First-principles data

According to r²SCAN, Ti2Ni9Si [P4/mmm, No. 123] has a σ_abs/V for a small spherical nanoparticle in water at λ = 400–700 nm of 9.7 μm²/μm³ and a σ_abs/V for a small spherical nanoparticle in water at λ = 700–1350 nm of 2.2 μm²/μm³.

According to HSE06, SrAlH5 [Pbcm, No. 57] has a calculated direct band gap of 4.37 eV and a calculated electronic band gap Eg with SOC included of 3.85 eV.

According to r²SCAN+rVV10, MnTi5S10 [P-3m1, No. 164] has a saturation magnetization of 0.12 T and a spin polarisation P(EF) of -57 %.

According to r²SCAN+rVV10, C12H28Cs2MgN12O22 [P-1, No. 2] has an E_f of -1.0 eV/atom.

According to r²SCAN, ordered Cu4Te0.5S2.5 [F-43m, No. 216] has an imaginary dielectric function ε2 (interband only) at 3 eV of 3.1 and an imaginary dielectric function ε2 (interband only) at 5 eV of 9.6.

At the r²SCAN+rVV10 level, C14H16O3 [P21/m, No. 11] shows a hole eff. mass (b direction) of 3.9 m_0 and a m*h,a of 18 m_0.

At the r²SCAN level, Ba2Au3Ge5 [Ibam, No. 72] shows a density of states at the Fermi level with spin-orbit coupling of 0.32 per eV per atom.

At the r²SCAN level, Sr4Pd4O11 [Pm, No. 6] shows a Pugh's ratio B/G of 2.53, a longitudinal sound velocity of 5.68 km s⁻¹, a transverse elastic wave velocity vt of 2.89 km s⁻¹, a Debye sound velocity vD of 3.24 km s⁻¹, a ΘD of 410 K and an amorphous limit of the lattice thermal conductivity of 1.2 W m-1 K-1.

According to r²SCAN shifted to the HSE06 gap, NaTlP2O6 [C2/c] has an E_onset (direct absorption, α = 1/μm) of 5.76 eV, a calculated onset energy in excess of the band gap Eg of 0.38 eV, an E_onset (direct absorption, α = 10/μm) of 5.80 eV, a 589 nm absorption coefficient due to k-conserving transitions of 0.00 per μm and a maximum theoretical PV efficiency for a 0.5-micrometer-thick absorber (direct absorption only) of 0.0 %.

At the r²SCAN level, Mg2Ni2RhZn5 [P4/mbm, No. 127] shows an unscreened plasma energy of the conduction electrons of 4.43 eV, a smallest principal value of unscreened ħω_p of 3.83 eV, a lowest plasmon frequency of 14.01 eV, a −ε′/ε″ (633 nm) of 0.06, a solar absorptance of an opaque sample of 41 % and a visible light transmission (VLT) through a 10 nm film of 27 %.

At the r²SCAN level, LaTiIr2Ga [I-4m2, No. 119] shows an unscreened plasma energy of the conduction electrons of 3.58 eV, a smallest principal value of unscreened ħω_p of 2.60 eV, a lowest plasmon frequency of 13.84 eV, a solar absorptance of an opaque sample of 45 %, a visible light transmission (VLT) through a 10 nm film of 19 % and a hyperbolic bandwidth of 0.00 eV.

According to r²SCAN shifted to the HSE06 gap, KZnBP2O8 [C2/c, No. 15] has an E_onset (direct absorption, α = 1/μm) of 7.37 eV, a calculated onset energy in excess of the band gap Eg of 0.51 eV, an E_onset (direct absorption, α = 10/μm) of 8.28 eV, a 589 nm absorption coefficient due to k-conserving transitions of 0.00 per μm and a maximum theoretical PV efficiency for a 0.5-micrometer-thick absorber (direct absorption only) of 0.0 %.